DFT results

[HSE06-D3(BJ)//r²SCAN+rVV10] chlorinated (0001) surface of α-Al2O3 bearing 5.1 terminal chlorine atoms and 5.1 bridging OH groups per square nanometer, etch step *AlCl + *O + HF(g) + H2O(g) → *AlCl-F + *O-H + H2O(g) (HF splitting its H-F bond over AlCl and O, with H2O as the proton's relay), 1.37 nm² surface cell (remark: the saddle covers only a later part of the step): calculated electronic band gap of the thin slab in the transition structure, with surface states included = 6.77 eV
[B2GP-PLYP-D3(BJ)//ωB97X-D3(BJ)] the gas-phase dissociative electron attachment e⁻ + MoO2Cl(NEtMe) → MoO2Cl + NEtMe⁻ (remark: not checked against measurements): thermochemical onset at 0 K = 3.33 eV
[transition-state theory on RPBE//r²SCAN+rVV10] α-cristobalite SiO2(101) with 4.9 Q3 silanols (single Si-OH) per nm², reaction O-Si(nPr)(OMe)2* + H2O → O-Si(OH)(OMe)2* + C3H8 (co-reactant's ligand exchange; following O-H* + Si(nPr)(OMe)3 → O-Si(nPr)(OMe)2* + MeOH; the grafted Si is bonded to one O of the surface), 1.63 nm² surface cell (remark: r2SCAN+rVV10 missed its lab check on barriers; a higher saddle may lie on the way): log10 of the number of barrier crossings per second per free site from the gas at 1 Torr, 100 °C = -25.9, log10 of the number of barrier crossings per second per free site from the gas at 1 Torr, 200 °C = -20.0, log10 of the number of barrier crossings per second per free site from the gas at 1 Torr, 300 °C = -16.2, log10 of the number of barrier crossings per second per free site from the gas at 1 Torr, 400 °C = -13.5, lg(k/s⁻¹), adsorbed state → TS, at 100 °C = -17.4, lg(k/s⁻¹), adsorbed state → TS, at 200 °C = -11.1
[ωB97M-V//ωB97X-D3(BJ)] gaseous In(OAc), name: (acetato)indium: In 5p character of the excess-electron orbital in the relaxed anion = 98 %, r.m.s. radius of the attached electron's orbital in the geometry-optimised anion = 2.8 Å